{"formula": "tetragonal Sr2CaGa", "sg": "P4/mmm, No. 123", "xc": "r2SCAN", "4s orbital population per Ga atom (occupied states)": 1.7, "band center ε_4s − E_F of occupied Ga states [eV]": -5.71, "4p orbital population per Ga atom (occupied states)": 3.0, "band center ε_4p − E_F of occupied Ga states [eV]": -1.12}
{"formula": "triclinic C16H16N2O2", "sg": "P-1, No. 2", "xc": "r2SCAN+rVV10", "2p orbital population per N atom (occupied states)": 3.4, "centre of gravity of the occupied N 2p states with respect to the top of the valence band [eV]": -4.00}
{"formula": "cubic GdPb3", "sg": "Pm-3m, No. 221", "xc": "r2SCAN", "5d orbital population per Gd atom (occupied states)": 2.1, "band center ε_5d − E_F of occupied Gd states [eV]": -2.56, "4f orbital population per Gd atom (occupied states)": 7.1, "band center ε_4f − E_F of occupied Gd states [eV]": -6.13, "6s orbital population per Pb atom (occupied states)": 1.7, "band center ε_6s − E_F of occupied Pb states [eV]": -8.53}
{"formula": "monoclinic C6H10Cl2N4", "sg": "P21/c, No. 14", "xc": "r2SCAN+rVV10", "2p orbital population per C atom (occupied states)": 2.5, "centre of gravity of the occupied C 2p states with respect to the top of the valence band [eV]": -5.94, "1s orbital population per H atom (occupied states)": 0.5, "centre of gravity of the occupied H 1s states with respect to the top of the valence band [eV]": -7.55, "2p orbital population per N atom (occupied states)": 3.9, "centre of gravity of the occupied N 2p states with respect to the top of the valence band [eV]": -6.35}
{"formula": "monoclinic Ni8AlGe2", "sg": "C2/m, No. 12", "xc": "r2SCAN", "4p orbital population per Ge atom (occupied states)": 3.1, "band center ε_4p − E_F of occupied Ge states [eV]": -4.76}
{"formula": "tetragonal LaPdGa3Ge", "sg": "I4mm, No. 107", "xc": "r2SCAN", "5d orbital population per La atom (occupied states)": 2.2, "band center ε_5d − E_F of occupied La states [eV]": -2.74, "4f orbital population per La atom (occupied states)": 0.2, "band center ε_4f − E_F of occupied La states [eV]": -1.49, "4d orbital population per Pd atom (occupied states)": 9.2, "band center ε_4d − E_F of occupied Pd states [eV]": -4.00}
{"formula": "La2Rh4Sb3As", "sg": "P-4m2", "xc": "r2SCAN", "5d orbital population per La atom (occupied states)": 2.2, "band center ε_5d − E_F of occupied La states [eV]": -2.50, "4f orbital population per La atom (occupied states)": 0.2, "band center ε_4f − E_F of occupied La states [eV]": -1.82, "4d orbital population per Rh atom (occupied states)": 8.4, "band center ε_4d − E_F of occupied Rh states [eV]": -2.71}
{"formula": "rhombohedral Zr3Ag2Al7", "sg": "R-3m, No. 166", "xc": "r2SCAN", "4d orbital population per Zr atom (occupied states)": 3.2, "band center ε_4d − E_F of occupied Zr states [eV]": -2.14, "4d orbital population per Ag atom (occupied states)": 9.7, "band center ε_4d − E_F of occupied Ag states [eV]": -6.69, "3p orbital population per Al atom (occupied states)": 2.4, "band center ε_3p − E_F of occupied Al states [eV]": -4.18}
{"formula": "tetragonal Mg5PdSn", "sg": "P4/mmm, No. 123", "xc": "r2SCAN", "4d orbital population per Pd atom (occupied states)": 9.7, "band center ε_4d − E_F of occupied Pd states [eV]": -3.02, "5s orbital population per Sn atom (occupied states)": 1.8, "band center ε_5s − E_F of occupied Sn states [eV]": -7.67, "5p orbital population per Sn atom (occupied states)": 4.5, "band center ε_5p − E_F of occupied Sn states [eV]": -2.51}
{"formula": "Na8VP4", "sg": "Fd-3m", "xc": "r2SCAN", "3d orbital population per V atom (occupied states)": 3.8, "band center ε_3d − E_F of occupied V states [eV]": -2.29, "3p orbital population per P atom (occupied states)": 4.5, "band center ε_3p − E_F of occupied P states [eV]": -2.35}
{"formula": "hexagonal Cr4ZnC2P", "sg": "P-6m2, No. 187", "xc": "r2SCAN", "3d orbital population per Cr atom (occupied states)": 5.1, "band center ε_3d − E_F of occupied Cr states [eV]": -2.59, "3d orbital population per Zn atom (occupied states)": 10, "band center ε_3d − E_F of occupied Zn states [eV]": -7.21, "2p orbital population per C atom (occupied states)": 3.3, "band center ε_2p − E_F of occupied C states [eV]": -4.44}
{"formula": "Cs2Y2SeS3", "sg": "P3m1", "xc": "r2SCAN+rVV10", "5p orbital population per Cs atom (occupied states)": 5.9, "centre of gravity of the occupied Cs 5p states with respect to the top of the valence band [eV]": -8.23, "4d orbital population per Y atom (occupied states)": 1.7, "4p orbital population per Se atom (occupied states)": 4.9, "centre of gravity of the occupied Se 4p states with respect to the top of the valence band [eV]": -1.29, "3p orbital population per S atom (occupied states)": 5.0}